DFT results

DFT-PBE predicts that InGa<sub>2</sub>Al<sub>2</sub>As<sub>5</sub> (Cm, #8) has a formation energy per atom of -0.37 eV per atom.

DFT-PBE gives the (11-20) surface plane of MgCdZnO<sub>3</sub> (P3m1, #156) (4.7 Å thick film) a calculated direct band gap of 1.159 eV.

r2SCAN+D3(BJ)-ATM predicts that Al7InGa2P10 (Pm) (remark: doubtful) has an electron band mass of 0.35 m_e.

DFT-PBE gives Sb substituting for Zr in Ba2ZrTiO6 (Fm-3m) (1 in 4) (remark: doubtful) a net spin magnetization integrated over the cell of 0.405 μ_B and a highest spin magnetic moment among all atomic sites of 0.103 μ_B.

DFT-PBE predicts that InBiSb<sub>2</sub>Se<sub>2</sub>Te<sub>4</sub> (Pm, #6) has a formation energy per atom of -0.23 eV per atom.

DFT (LDA) gives the (001) surface plane of MgZnO<sub>2</sub> (I4<sub>1</sub>/amd, #141) (4.3 Å thick film) an ionization energy of 4.95 eV.

DFT-PBEsol gives Pb substituting for Bi in a sheet of BiSbTe3 (1 in 4) an a of 4.266 Å, a b of 7.410 Å, a thickness d from the bottommost to the topmost atom of 7.464 Å, an average distance from the dopant site to its 6 nearest neighbors of 3.159 Å and a per-atom area change ΔA/A<sub>0</sub> of -0.398 %.

WC gives the point defect Al<sub>Pb</sub> in a sheet of PbO (25% Al-doped) (remark: doubtful) an EA of 2.15 eV.

DFT-PBEsol gives the (010) surface plane of HfTiN (Cmmm, #65) (15.0 Å thick film) a specific surface energy of 2.84 J m-2.

DFT-r2SCAN gives a sheet of ScAgP<sub>2</sub>S<sub>6</sub> (P-31c, #163) (layer count 1) an ionization energy of 6.33 eV.

DFT (LDA) predicts that NaCrSSe (R3m, #160) has a net magnetization of 0.75 μB/atom.

MACE-MPA-0+D3(BJ) (machine-learned potential) predicts that Zn<sub>4</sub>Sn<sub>2</sub>SiGeO<sub>12</sub> (R3, #146) (remark: doubtful: the cell and its end members may not have kept one structure) has an excess enthalpy over a mechanical mixture of R3 Zn<sub>2</sub>SnGeO<sub>6</sub> and R3 Zn<sub>2</sub>SnSiO<sub>6</sub> of 2.639 meV atom⁻¹.

DFT-PBE predicts that W<sub>4</sub>MoN<sub>5</sub> (P-6m2, #187) has a DOS within ~0.4 eV of E<sub>F</sub> of 0.543 states/eV per atom.

DFT (LDA) gives Cs<sub>4</sub>Pb<sub>4</sub>BrCl<sub>11</sub> (Pm, #6) a hole effective mass (harmonic mean over directions) of 1.601 m_e and an excess enthalpy over a mechanical mixture of Pnma CsPbBr<sub>3</sub> and Pnma CsPbCl<sub>3</sub> of 0.812 meV atom⁻¹.

DFT-HSE06 gives ilmenite KSbO<sub>3</sub> a calculated width of the largest electronic gap close to E<sub>F</sub> of 4.637 eV and a calculated energy separation between the highest filled and lowest empty states of 4.637 eV.

DFT (LDA) predicts that a neutral Cl vacancy (site 4 of 4) in Nb3Cl8 (P-3m1) (44-atom cell) (remark: doubtful) has a DOS within ~0.4 eV of E<sub>F</sub> of 0.302 states/eV per atom.